Compound, Case, Method, Remark, Reactive adsorption energy from the gas (negative if exothermic) [eV]
"SiH2I2 adsorbate on the (010) face of fluorinated β-Ga2O3, 2.9 terminal F/nm² and 8.7 bridging F/nm²", "coverage 0.73 per nm², reacted: split into SiH2FI (with F from the surface, on Ga) and I (on Ga), 1 I-Si bond opened", RPBE-D3//r2SCAN+rVV10, "not checked against measurements; the surface is metastable, as it has a lower form; other products may be lower", -1.64